Simulation summary

Formula  Symmetry  System  Method  Remark  Result
trigonal S1 Sn1 Te1  P3m1, No. 156  freestanding sheet, 1L  vdW-DF-cx  doubtful  workfunction 4.89 eV
trigonal C2 Cs1 K1 Pt1  P3m1, No. 156  -  DFT-PBEsol  doubtful  direction-averaged optical dielectric constant 7.338
cubic O6 Sn1 Sr2 Ti1  Fm-3m, No. 225  -  revPBE  -  E_f -2.66 eV per atom
cubic Li3 Pb1  Fm-3m, No. 225  neutral Pb vacancy, 32-site supercell  DFT-PBEsol  -  average nearest-neighbor outward relaxation at the defect site 0.029 Å; maximum atomic displacement in the host lattice 0.208 Å
hexagonal N2 Nb1 Ta1  P-6m2, No. 187  -  DFT-PBE  -  DOS near EF (about ±0.2 eV) 0.188 states/eV per atom; mean Fermi speed 4.596 10⁵ m/s
TaTiO4  Cmmm  (010) surface, 10.2 Å film  DFT-PBE  -  surface energy per unit area 0.45 J/m2
hexagonal Mo1 Se4 W1  P-6m2, No. 187  neutral Mo vacancy, 24-site supercell  DFT-PBEsol  -  calculated gap between the highest occupied and lowest unoccupied levels 0.000 eV
orthorhombic C1 N2 Ta3(0 1 0)  Imm2, No. 44  film 4.5 angstroms in thickness  DFT-PBEsol  -  calculated band gap 0.00 eV